First-principles data

LAK with a full core hole on r²SCAN geometries predicts that an O atom (neighbours Ga at 1.74 Å (which has 3 O), Zn at 1.95 Å (4 O), Zn at 2.00 Å (4 O); 3.03 Å from the defect) at an O vacancy (charge +2; the missing O was bonded to 1 In, 1 Ga and 1 Zn; nearest metals Zn at 2.2 Å, Ga at 2.5 Å, In at 2.7 Å, Ga at 3.2 Å and In at 3.4 Å) in a-InGaZnO4 (cooling rate 3 K/ps) (1 eV broadening applied, energy calibrant: measured ZnO peak) (remark: such values missed their lab check; a learned potential made the glass) has a photon energy at which the O K-edge absorption cross section first reaches 0.25 Mb of 530.90 eV, a centroid energy of the O K-edge absorption spectrum between 528 and 548 eV of 538.62 eV, an O K-edge XANES peak energy (peak 1 of 4) of 532.6 eV, an energy of the 2nd of 4 peaks in the O K-edge XANES of 534.8 eV, an O K-edge XANES peak position (peak 3 of 4) of 536.8 eV and a X-ray absorption peak energy Ep (O K edge, 4th of 4 peaks) of 543.2 eV.
r²SCAN with a full core hole predicts that an O atom (neighbours Zn at 1.92 Å (which has 4 O), Zn at 1.95 Å (4 O), In at 2.23 Å (6 O), Zn at 2.37 Å (5 O)) in amorphous InGaZnO_x (In/Ga/Zn molar ratio 2/1/3) (undefected host, quenched structure no. 7, broadening width 1 eV, energies corrected to reproduce the experimental peak in ZnO) (remark: such values missed their lab check; a learned potential made the glass) has a photon energy at which the O K-edge absorption cross section first reaches 0.25 Mb of 531.61 eV, a centroid energy of the O K-edge absorption spectrum between 528 and 548 eV of 538.02 eV, an O K-edge XANES peak energy (peak 1 of 2) of 533.8 eV and an energy of the 2nd of 2 peaks in the O K-edge XANES of 537.4 eV.